With DD-RSH-CAM, we obtain for Nb substituting for In (NbIn) in zinc blende InAs [F-43m] a closest niobium–arsenic distance, charge state +2 of 2.47 Å, a Nb displacement from the ideal lattice site, charge state +2 of 0.08 Å, a closest niobium–arsenic distance, charge state +1 of 2.53 Å and a Nb displacement from the ideal lattice site, charge state +1 of 0.08 Å.